Computed values

crystal, system, method, Si(central)–O(leaving) bond length [angstrom], magnitude of the imaginary vibrational frequency [cm^-1]
second transition state in the aqueous cleavage of the Si-O bond of Si(OH)3-OH by OH⁻ with N(CH3)4⁺, "3 further explicit waters, etchant at 1 mol/L, its parts already together, associative path; at this point: Si-O breaks", B3LYP-D4/C-PCM, 2.382, 174